Computed values

Compound	Case	Functional	Remark	Result
oxygen vacancy in TaN(001)/a-HfO2/TaN(001) stack with 4.8 extra O atoms per nm²	interface 1, a-HfO2 side, 4.1 Å from the electrode's surface plane, site bonded to 3 Hf, 8.0×10¹³ /cm²	r2SCAN meta-GGA	one site in one model; includes a wider rearrangement of the stack; only its sign was checked against measurements	shift of the electron barrier (positive if the effective work function rises) -0.25 eV
bare Pt(111)	one impact of a neutral 4 eV Xe atom, incident at 45° from the normal, on a line that passes 1.31 Å from Pt at the top and 1.61 Å from Pt at the top, slab at 0 K, at the moment of the greatest force on the projectile	PBEsol on r2SCAN geometries	not checked against measurements; one trajectory, not a mean	potential energy (relative to the slab at rest and the projectile far away) 0.97 eV
SiH2OC(CH3)(CHC(CH3)(O))* → acac* + SiH2* on Ni(111)	acac: acetylacetonate	RPBE//rev-vdW-DF2	the saddle has no imaginary mode on a rigid slab	activation barrier from the adsorbed reactant 0.63 eV
the reaction SiH3* → SiH2* + H* on W(110)	-	r2SCAN+rVV10//rev-vdW-DF2	not checked against measurements	reaction energy (each species adsorbed separately) -0.47 eV
TiO2 (rutile)	(100) film strained 50% of the way to the lattice of RhO2, space group Pnn2, the ideal rutile cell's axes, single domain at 0 K and fixed strain	r2SCAN+rVV10 with PBEsol's Born charges and ε∞	this method missed its lab check; functionals disagree on whether it's polar; the cell is polar, so this may be a frozen ferroelectric's response; undoped rutile TiO2 comes out much too soft	permittivity between fields of ±1 MV/cm (normal to the film) 292; polarization induced by 1 MV/cm (normal to the film) 25.76 μC/cm²; energy density stored at 1 MV/cm (normal to the film) 10.06 J/cm³
oxygen vacancy in amorphous In–Ga–Zn–O (In:Ga:Zn = 4:1:1)	174-atom cell, configuration 2, Fermi energy at the conduction band edge, ½O2 reference	DD-PBE0	a learned potential made the glass; not checked against measurements; the highest saddle's energy is only estimated; corrected for the glass's own relaxation	lowest formation energy plus long-range migration barrier (charge +2) 3.88 eV
In-Ga-Zn oxide (amorphous, 1:3:2 metal atomic ratio)	Ga atom (bonded to 4 O; 3.50 Å from the defect) at an O vacancy holding one H (charge +1; as H on metal; the missing O was bonded to 3 Ga; nearest metals Ga at 1.7 Å, Ga at 2.0 Å, Ga at 2.2 Å, Ga at 3.5 Å and Ga at 3.5 Å)	HSE06 on r2SCAN geometries	such values missed their lab check; a learned potential made the glass; the sign means little, as η is near 1	quadrupole coupling C_Q of ⁷¹Ga 19.4 MHz
CH2NH2(ads) → CH2NH(ads) + H(ads) on the Mo(321) surface	-	RPBE//rev-vdW-DF2	not checked against measurements	reaction energy (each species adsorbed separately) -0.56 eV